Computed values

crystal & case & functional & remark & result \\
\hline
uncovered (111) face of palladium & Si atom (bonded to N and 3 C) of intact adsorbed SiMe3(NMe2), coverage 0.95 per nm² & r²SCAN+rVV10 & - & d(Si–N) 1.82 angstrom; min. Si-C bond distance 1.86 angstrom; longest Si–C bond length 1.88 angstrom; vertical distance above the highest heavy atom of the adsorbate-free surface 3.4 angstrom \\
uncovered (110) face of tantalum & Si atom (in C6H14NSi; bonded to N, and to 4 Ta of the surface) of reacted SiH3(NiPr2) (split into C6H14NSi (on Ta) and 3 × H (on Ta)), coverage 0.81 per nm² & r²SCAN+rVV10 & other products may be lower & d(Si–N) 1.71 angstrom; shortest Si–Ta_surf bond distance 2.50 angstrom; max. Si-Ta bond length (adsorbate-substrate) 2.85 angstrom; vertical distance above the highest heavy atom of the adsorbate-free surface 1.8 angstrom \\
wurtzite AlN & substitutional Ge impurity at the Al site paired with a substitutional Si impurity at the Al site (GeAl–SiAl), charge -2, Cs symmetry & DFT-r2SCAN & - & length of the shortest Si–N bond at the defect center in a supercell of 72 lattice sites with single-k-point sampling 1.664 angstrom; total spin magnetic moment 0 Bohr magnetons \\